DFT results

compound	space group	system	functional	remark	energy of formation [eV]
ZnPt2Sc	I4/mmm	neutral zinc on the scandium site (Zn_Sc), vs. pure elements, 32 atoms/cell	PBEsol	-	1.8
MgPd2Ga	Fm-3m	neutral Ga-on-Mg antisite, 32-atom cell, from the pure elements	LAK	doubtful: it includes the strain energy of another functional's geometry	0.4
Mg2Ga5	I4/mmm	neutral Ga vacancy (8-fold site), 28-atom cell, Mg-rich	LDA	doubtful: it includes the strain energy of another functional's geometry	1.0
MgHg4Zn3S8	P3m1	neutral Hg vacancy (site 4 of 4), 48-atom cell, from the pure elements	r²SCAN	-	2.6
Al3Ga2In3As8	P222	neutral indium-site vacancy (V_In) (site 2 of 3), vs. pure elements, 32 atoms/cell	r²SCAN	-	3.9
Ca3STe2	P63/mmc	neutral S vacancy, 36-atom cell, from the pure elements	PBEsol	-	4.8
Ga8PAs7	Fmm2	neutral As-on-Ga antisite (site 2 of 4), 32-atom cell, from the pure elements	HSE06	doubtful: it includes the strain energy of another functional's geometry	2.6
In3GaN4	P-4m2	neutral N interstitial, 32-atom cell, from the pure elements	PBEsol	-	3.5
Ta6CN2	P-3m1	neutral carbon on the nitrogen site (C_N), vs. pure elements, 36 atoms/cell	r²SCAN+SOC	doubtful: it includes the strain energy of another functional's geometry	0.3
Ge7Si7C2	Cm	neutral germanium-site vacancy (V_Ge) (site 3 of 7), vs. pure elements, 32 atoms/cell	optB88-vdW	doubtful: it includes the strain energy of another functional's geometry	0.8
Sn4Pb2S3Se3	P3m1	neutral sulfur-site vacancy (V_S) (site 2 of 3), vs. pure elements, 36 atoms/cell	HSE06	doubtful: it includes the strain energy of another functional's geometry	1.6
TiAu12Ag3	P4/mmm	neutral Ag vacancy (site 1 of 2), 32-atom cell, from the pure elements	r²SCAN	-	0.7
Sn3Lu5O	Fmmm	neutral oxygen-site vacancy (V_O), vs. pure elements, 36 atoms/cell	SevenNet-l3i5 (machine-learned potential)	-	6.3
ZnCd4Te5	Cm	neutral tellurium-site vacancy (V_Te) (site 1 of 5), vs. pure elements, 30 atoms/cell	HSE06	doubtful: it includes the strain energy of another functional's geometry	2.9
LaB2C	R-3m	neutral lanthanum-site vacancy (V_La) (3-fold site), vs. pure elements, 48 atoms/cell	PET-OMAD-S (machine-learned potential)	-	3.5
Ag6Al5	Cm	neutral Al vacancy (next to 4 Ag and 8 Al), 33-atom cell, Al-rich	r²SCAN+D4	doubtful: it includes the strain energy of another functional's geometry	0.7
HfSnPt2S8	P1	neutral Cu interstitial, 24-atom cell, from the pure elements	LDA	doubtful: it includes the strain energy of another functional's geometry	0.3
Sn4HfS3Se7	P3m1	neutral selenium-site vacancy (V_Se) (site 7 of 7), vs. pure elements, 45 atoms/cell	r²SCAN+rVV10	-	1.6
Ti3GaCN	P-3m1	neutral Ti vacancy (next to 6 N), 48-atom cell, from the pure elements	PBEsol	-	3.6
NbZr5CN5	P4/mmm	neutral zirconium-site vacancy (V_Zr) (next to 1 C and 5 N), vs. pure elements, 48 atoms/cell	PBEsol	-	4.6
BaCa3Al8	R3m	neutral Ba-on-Ca antisite (next to 12 Al, 3 Ba and 1 Ca), 48-atom cell, from the pure elements	r²SCAN	-	0.3
Y4Si3	I-43d	neutral oxygen interstitial (O_i), Si-rich limit, 28-atom supercell	BEEF-vdW	doubtful: it includes the strain energy of another functional's geometry	-3.6
NaBeAs	P63/mmc	neutral As vacancy, 54-atom cell, from the pure elements	PBEsol	-	4.5
Al9MoWTi	Fmm2	neutral aluminum-site vacancy (V_Al) (next to 8 Al, 1 Mo, 1 Ti and 2 W), vs. pure elements, 36 atoms/cell	HSE06	doubtful: it includes the strain energy of another functional's geometry	0.8
Al2Mo3NbC2	P3m1	neutral carbon-site vacancy (V_C) (next to 6 Mo), vs. pure elements, 32 atoms/cell	PBEsol	-	0.4
SrN6	Fddd	neutral N vacancy (2-fold site), 56-atom cell, N-rich	SevenNet-0+D3(BJ) (machine-learned potential)	-	-0.5
Hg2Zn5Se2Te5	P1	neutral Se vacancy (next to 1 Hg and 3 Zn), 28-atom cell, from the pure elements	LDA	doubtful: it includes the strain energy of another functional's geometry	2.9
Nb4Ta2CN5	P-6m2	neutral nitrogen self-interstitial (N_i), vs. pure elements, 48 atoms/cell	HSE06	doubtful: it includes the strain energy of another functional's geometry	2.3
GaCuLa	P31m	neutral hydrogen interstitial (H_i), vs. pure elements, 27 atoms/cell	HSE06	doubtful: it includes the strain energy of another functional's geometry	-0.5
GaIn5P6	C2	neutral phosphorus-site vacancy (V_P) (site 1 of 3), vs. pure elements, 36 atoms/cell	SCAN+rVV10	doubtful: it includes the strain energy of another functional's geometry	2.8
Ga2AlLi3O6	Cm	neutral oxygen-site vacancy (V_O) (site 3 of 4), vs. pure elements, 36 atoms/cell	SevenNet-l3i5 (machine-learned potential)	-	5.1
Tl2Li3Br5	C2/m	neutral bromine-site vacancy (V_Br) (site 1 of 3), vs. pure elements, 30 atoms/cell	PBEsol	-	3.6